Calculated properties

Task: estimate the r2SCAN result for O diffusion along the coincidence interface of Cu(111) with N-terminated wurtzite AlN(000-1) (coincidence-site match of 13:9 surface cells, θ = 13.9°, AlN strain -2.2%, -2.2%) (remark: this method missed its lab check; an idealized interface; some host atoms leave their sites in the lowest form; the cell's two interfaces act on each other across the thin layer).
Answer: energy of O in the interstitial position above its ground-state configuration there 0.00 eV

Task: estimate the ωB97M-V//ωB97X-D3(BJ) result for the product complex of the gas-phase ligand exchange Nb((CH3)3CN)(N(CH3)2)3 + AlH(CH3)2 → NbH((CH3)3CN)(N(CH3)2)2 + Al(N(CH3)2)(CH3)2 (spin-zero state) (remark: not checked against measurements).
Answer: ΔH(298 K) relative to separated reactants -196.6 kJ/mol